First-principles data

compound	symmetry	system	functional	lowest optical phonon at the zone centre (negative if imaginary) [cm⁻¹]
AgAs₂In₃S₂	P4̄m2	at 3 GPa	GGA-PBEsol	26.18